Computed values

| Crystal | Symmetry | Case | Functional | Result | measured |
|---|---|---|---|---|---|
| HgZn$_{2}$O$_{3}$ | Fdd2 | gallium substituting for zinc (GaZn) (site 1 of 3), 1 in 8 | DFT-r2SCAN | length of lattice vector a 6.734 Å; unit-cell edge length b 20.32 Å; lattice parameter c 9.450 Å; doped-site bond distance d$_{avg}$, averaged over the 4 nearest neighbours 1.882 Å; atomic volume change ΔΩ/Ω$_{0}$ 0.227 % | - |
| hexagonal MnCoGe | P63/mmc | Pb substituting for Mn, 1 in 12 | DFT-r2SCAN | length of lattice vector a 4.091 Å; lattice parameter c 5.444 Å; atomic volume change ΔΩ/Ω$_{0}$ 3.358 % | - |
| Y$_{5}$BSe$_{4}$ | I4/m | - | DFT-r2SCAN | length of lattice vector a 9.044 Å; lattice parameter c 5.689 Å | - |
| CoCr$_{2}$O$_{4}$ | I4$_{1}$/amd | copper substituting for cobalt (CuCo), 1 in 4 | DFT-r2SCAN | length of lattice vector a 5.870 Å; lattice parameter c 8.357 Å; doped-site bond distance d$_{avg}$, averaged over the 4 nearest neighbours 1.993 Å; atomic volume change ΔΩ/Ω$_{0}$ -0.141 % | - |
| Cs$_{2}$HfBrI$_{5}$ | I4mm | - | DFT-PBEsol | length of lattice vector a 8.129 Å; lattice parameter c 11.31 Å | - |
| Be2Hf | P6/mmm | - | DFT-r2SCAN | length of lattice vector a 3.775 Å; lattice parameter c 3.169 Å | a = 3.783, c = 3.163 Å (AlB2 type, X-ray diffraction) |
| Mg2SiO4 | P-3m1 | B substituting for Si, 1 in 6 | DFT-r2SCAN | length of lattice vector a 5.917 Å; lattice parameter c 4.745 Å; doped-site bond distance d$_{avg}$, averaged over the 4 nearest neighbours 1.495 Å; atomic volume change ΔΩ/Ω$_{0}$ -1.426 % | - |
| PdV$_{2}$S$_{2}$Se$_{4}$ | C2/m | - | rVV10 | length of lattice vector a 12.30 Å; unit-cell edge length b 3.196 Å; lattice parameter c 10.01 Å | - |
| WV$_{2}$O$_{6}$ | P4$_{2}$/mnm | tantalum substituting for tungsten ($\mathrm{Ta_{W}}$), 1 in 4 | DFT-r2SCAN | length of lattice vector a 4.642 Å; lattice parameter c 8.819 Å; doped-site bond distance d$_{avg}$, averaged over the 6 nearest neighbours 1.977 Å; atomic volume change ΔΩ/Ω$_{0}$ 0.421 % | - |
| Y$_{4}$ZnC$_{2}$Bi | P-6m2 | - | DFT-r2SCAN | length of lattice vector a 3.674 Å; lattice parameter c 15.01 Å | - |
| Ru$_{2}$PtCuAl$_{2}$ | P4/mmm | - | DFT-r2SCAN | length of lattice vector a 3.015 Å; lattice parameter c 8.827 Å; crystal density 10.65 g/cm^3; mean nearest-neighbour distance 2.563 Å; shortest nearest-neighbor distance 2.534 Å | - |
| Tl$_{4}$ZrTe$_{4}$ | P-1 | - | DFT-r2SCAN | length of lattice vector a 4.351 Å; unit-cell edge length b 7.811 Å; lattice parameter c 9.955 Å; crystal density 7.528 g/cm^3; mean nearest-neighbour distance 3.042 Å; average distance d$_{avg}$ from Tl to the 4 nearest atoms 3.323 Å | - |